Calculated properties

We ran PBEsol+SOC on CoPd7 intermetallic (Fm-3m) (remark: doubtful) and found that its magnetization M is 0.5 μ_B/atom.
When MnCu intermetallic (P4/mmm) is calculated with LDA (VWN), the magnetization M is 0.0 μ_B/atom.
We ran DFT-PBEsol on YCo3B2 (P6/mmm) (on the lattice of ScCo3B2) (remark: doubtful) and found that its magnetization M is 0.0 μ_B/atom.
We ran TPSS on HfCrSi2C4 (P3m1) and found that its magnetization M is 0.2 μ_B/atom.
We ran DFT-HSE06 on TaNi2Al (Fm-3m) (on the lattice of HfNi2Al) and found that its magnetization M is 0.0 μ_B/atom.
We ran HSEsol on half-Heusler ErPtBi and found that its magnetization M is 1.0 μ_B/atom.
When nickel gallium fluoride (NiGaF6) (R-3) is calculated with PBEsol+SOC, the magnetization M is 0.1 μ_B/atom.
When PtFe3 intermetallic (R-3m) is calculated with DFT-r2SCAN, the magnetization M is 2.2 μ_B/atom. In experiments on PtFe3 (Cu3Au type, Pm-3m), the saturation moment per atom is 2.24 μB (0 K, ordered state).
When Co5Ti (Amm2) is calculated with GAM (remark: doubtful), the magnetization M is 1.1 μ_B/atom.
When chromium sulfide (CrS) (P6_3/mmc) is calculated with r2SCAN+rVV10 (remark: not the ground state), the magnetization M is 2.0 μ_B/atom.
We ran DFT-HSE06 on LuGdO4 (Cm) and found that its magnetization M is 1.2 μ_B/atom.
We ran PBEsol+SOC on MgScCo2Ni2 intermetallic (Imm2) and found that its magnetization M is 0.4 μ_B/atom.
When NbIrTiAl intermetallic (F-43m) is calculated with LDA (VWN) (remark: not the ground state), the magnetization M is 0.4 μ_B/atom.
We ran r2SCAN+rVV10 on MnCuZn6 intermetallic (P4/mmm) and found that its magnetization M is 0.4 μ_B/atom.
When copper titanium tin oxide (Cu2TiSnO6) (Pmm2) is calculated with rVV10 (remark: not the ground state), the magnetization M is 0.2 μ_B/atom.
We ran optB88-vdW on WIrTiAl intermetallic (F-43m) and found that its magnetization M is 0.1 μ_B/atom.